First-principles data

monoclinic HfO2 (P2_1/c), La-on-Hf substitution adjacent to a Lu-on-Hf substitution, charge state -1, total spin 1/2, approximate point group C1 by r²SCAN on HSE06 geometries (remark: this charge is never the stable one) => net unpaired spin on all hafnium atoms combined -0.01 electrons, net unpaired spin on all lanthanum atoms combined 0.03 electrons, net unpaired spin on all lutetium atoms combined 0.00 electrons, net unpaired spin on all oxygen atoms combined 0.98 electrons